First-principles data

compound  system  functional  remark  N_contacts/A for Sc(film)–Zr(electrode) [per nm²]  shortest distance from a film scandium atom to an electrode zirconium atom [angstrom]  mean separation of film Sc and electrode Zr atoms in contact across the interface [angstrom]
a shorted capacitor of wurtzite Ga0.67Sc0.33N (0001) between Zr-ended ZrB2(0001) electrodes  8 cation planes thick, ordered alloy with zigzag chains of the rarer cation, AlB2-type ZrB2 strained to fit the film, single domain, at the interface that the polarization points toward  r²SCAN+rVV10  not checked against measurements; an interface reacted; the film reconstructed here  10.6  3.04  3.13